Calculated properties

Within r2SCAN, Li substituting for Zn (next to 1 Rh, 9 Ti and 4 Zn) in Ti3RhZn2 in P4mm (1 in 8) is found to have a substitution energy of 1.27 eV. A substitutional indium impurity at the silicon site (next to 4 Nb, 9 Si and 1 Ti) in Nb2TiSi6 in C222, no. 21 (on 1 of 24 sublattice sites) was studied in r2SCAN+D3(BJ)-ATM (remark: doubtful: it includes the strain energy of another functional's geometry), where its substitution energy equals 1.82 eV. A substitutional cadmium impurity at the cobalt site in CoTa2 in I4/mcm, no. 140 (on 1 of 8 sublattice sites) was studied in HSE06, where its substitution energy equals 2.20 eV. A substitutional zirconium impurity at the tantalum site (next to 7 Mo and 7 Ta) in Mo2Ta3 in R-3m, no. 166 (on 1 of 21 sublattice sites) was studied in PET-MAD-S 1.6 (machine-learned potential), where its substitution energy equals 0.44 eV. A substitutional cobalt impurity at the ruthenium site in Sn2NiRuTa2 in I-42d, no. 122 (on 1 of 4 sublattice sites) was studied in HSE06 (remark: doubtful: it includes the strain energy of another functional's geometry), where its substitution energy equals 1.20 eV. A substitutional gallium impurity at the silicon site in Zn4Sc3Si2 in P31m, no. 157 (on 1 of 6 sublattice sites) was studied in PBEsol, where its substitution energy equals 0.19 eV. A substitutional chlorine impurity at the oxygen site (site 6 of 6) in NbLaCa2O6 in Pc, no. 7 (on 1 of 24 sublattice sites) was studied in r2SCAN, where its substitution energy equals 3.30 eV. A substitutional niobium impurity at the molybdenum site in CrMo2W in P4/mmm, no. 123 (on 1 of 16 sublattice sites) was studied in r2SCAN-L (remark: doubtful: it includes the strain energy of another functional's geometry), where its substitution energy equals -0.23 eV. A substitutional silver impurity at the manganese site in Ni3Pd3FeMn in P4mm, no. 99 (on 1 of 4 sublattice sites) was studied in rMS-RPBEl (remark: doubtful: it includes the strain energy of another functional's geometry), where its substitution energy equals 1.41 eV. Within HSE06, a substitutional hydrogen impurity at the oxygen site in Al2ZnO4 spinel in Fd-3m, no. 227 (on 1 of 16 sublattice sites) (remark: doubtful: it includes the strain energy of another functional's geometry) is found to have a substitution energy of 7.68 eV. Within r2SCAN, a substitutional barium impurity at the strontium site in BiSrLi in Pnma, no. 62 (on 1 of 8 sublattice sites) is found to have a substitution energy of 0.02 eV. Within rev-vdW-DF2, a substitutional tin impurity at the copper site in CuPt7 in Fm-3m, no. 225 (on 1 of 4 sublattice sites) (remark: doubtful: it includes the strain energy of another functional's geometry) is found to have a substitution energy of -0.29 eV.